Computed values

Task: estimate the RPBE on rescaled r2SCAN geometries result for a freestanding (111) thin film (t = 0.61 nm) of cobalt disilicide in Fm-3m, No. 225 (6 atomic planes, both sides ending in Si 0.77 Å above the adjacent Co plane as cut, ordered N overlayer adsorbed on the upper side at 8.2 atoms nm⁻², current in the [1-21] direction at 300 K) (remark: not checked against measurements).
Answer: conductance per unit width in the ballistic limit 5.29 G₀/nm, ballistic conductance per unit area 0.659 ×10¹⁵ S/m², ballistic conductance per unit area relative to bulk 0.827, σ/σ_bulk in the constant relaxation time approximation with τ = τ_bulk 0.429 and G_bal/G_bal,clean along the same crystal direction 0.654

Q: What does optB88-vdW//r2SCAN+rVV10 give for the reaction O-H* + Mo(cht)(CO)3 → O-Mo(CO)3(cht·H)* (Mo(cht)(CO)3 = tricarbonyl(cycloheptatriene)molybdenum) on TiN(111) + 1 ML O (next-layer N sites) + 1/3 ML H (on O) (slab cell with a surface area of 0.93 nm²) (remark: r2SCAN+rVV10 missed its lab check on barriers; a higher saddle may lie on the way; a lower path may exist; crowded by its periodic images)?
A: The energy barrier with respect to the adsorbed state is 1.36 eV and the transition-state energy relative to the separated reactants is 0.30 eV.

Task: estimate the ωB97M-V//ωB97X-D3(BJ) result for the gas-phase dissociation BHBr → BBr + H (remark: not checked against measurements).
Answer: bond dissociation energy at 0 K 2.68 eV

Q: What does scalar-relativistic ωB97M-V give for a single gas-phase pair of neutral Cu and Ba atoms (lowest-lying state found, unrestricted orbitals) (remark: unlike r2SCAN's)?
A: The net number of unpaired spins at a separation of 0.7 Å is 1.

Q: What does DFT (LDA) give for rutile-phase TiO2 containing 2 Al in place of Ti and 1 vacant O site per 16 formula units (monodomain at 0 K under constant strain, modeled by a single stress-free quasirandom cell in Cm, axes of the ideal rutile parent with a ≤ b) (remark: the same calculation in r2SCAN+rVV10 missed its lab check; the cell is polar, so this may be a frozen ferroelectric's response; undoped rutile TiO2 comes out much too soft)?
A: The c-axis relative permittivity between −1 and +1 MV/cm is 139, the P(1 MV/cm) − P(0) along c in the stiffer sense is 11.59 μC/cm², the stored energy density at 1 MV/cm along c (stiffer field polarity) is 5.39 J/cm³, the field-induced polarisation along c at 1 MV/cm, softer sense is 12.92 μC/cm² and the stored energy density W at E = 1 MV/cm (E ∥ c, softer sense) is 6.15 J/cm³.

Q: What does rev-vdW-DF2//r2SCAN+rVV10 give for the reaction MoO2Cl2 → MoO2Cl* + Cl* at a full inhibitor layer of bis(dimethylamino)dimethylsilane (bound by SiMe2(NMe2)2 → SiC6H17N2* + ½ H2; 1.2 per nm²) on Pt (111), bare (slab cell with a surface area of 1.67 nm²) (remark: not checked against measurements)?
A: The reaction energy with the products still adsorbed, referenced to the separated reactants is -1.99 eV.

Task: estimate the binary-encounter-Bethe (BEB) theory on Hartree-Fock orbitals with an ωB97M-V threshold result for gaseous GeCl3(dmp) (name: trichloro(3-dimethylaminopropyl)germane) (remark: not checked against measurements).
Answer: Maxwellian electron-impact ionization rate coefficient at Te = 2 eV 4.7e-16 m³/s, Maxwellian electron-impact ionization rate coefficient at Te = 3 eV 4.2e-15 m³/s, Maxwellian electron-impact ionization rate coefficient at Te = 5 eV 3.1e-14 m³/s and Maxwellian electron-impact ionization rate coefficient at Te = 10 eV 1.7e-13 m³/s

Q: What does r2SCAN+rVV10 give for the reaction O-H* + Mo(NMe2)4 → O-Mo(NMe2)3* + HNMe2 (Mo(NMe2)4 = tetrakis(dimethylamido)molybdenum) on OH-terminated amorphous Al2O3 (7.2 OH nm⁻²) (slab cell with a surface area of 1.11 nm²) (remark: this method missed its lab check on barriers; a lower path may exist; a structure isn't fully relaxed; one patch of a glass that a learned potential made; the slab has a lower form)?
A: The transition-state energy relative to the separated reactants is -1.14 eV.

Q: What does DFT-HSE06 give for tetragonal (P42/nmc) ZrO2 co-doped with Al on 6.25% and Si on 3.12% of the cation sites, with compensating vacancies on 1.56% of the O sites (fully relaxed, single Zr29Al2SiO63 SQS) (remark: the same calculation in r2SCAN+rVV10 missed its lab check; the tetragonal cell is distorted, and is tetragonal only on average; the cell is held, and may deform if free)?
A: The mean static dielectric constant at fixed strain is 36.7, the ε_min^S (static, smallest principal value) is 20.7, the intermediate principal clamped static permittivity ε^S is 36.9 and the greatest principal value of the static relative permittivity tensor at zero strain change is 52.4.

Q: What does HSE06 ΔSCF on r2SCAN+rVV10 geometries give for a surface N atom (bonded to 2 H and Al, and to Hf of the adsorbate; 0.1 Å above the adsorbate-free surface's top heavy atom; one of 2 alike) beside intact adsorbed HfCl4 on AlN(10-10), with one NH2 on each top Al and one H on each top N (coverage 1.08 per nm²) (remark: its lab check passed, but had no case like this)?
A: The N 1s XPS binding energy referred to the vacuum level of the surface before adsorption and calibrated to a single measured peak is 402.71 eV and the N 1s binding energy shift relative to the substrate peak is 1.77 eV.

Task: estimate the BEEF-vdW on rescaled rev-vdW-DF2 geometries result for Ir substituting for one Mo atom at a depth of 1.1 Å in Si-terminated tetragonal MoSi2(112) (remark: the same calculation in rev-vdW-DF2 missed its lab check on pure metals).
Answer: ΔE_sub (Ir from Ir(s), Mo to Mo(s)) -0.19 eV and solute segregation energy (zero at the corresponding site 5.0 Å deep, negative where this site is more stable) -0.65 eV

Task: estimate the DFT-r2SCAN result for a Si dangling bond (backed by three Si, a model of the Pb1 centre) near the interface of SiO2 on a Si(001) substrate (model #2) (1.1 Å from interface 2 on the Si side) (remark: one site in one model; shallow levels aren't counted).
Answer: charge state stable for all Fermi levels in the Si band gap 0.00 e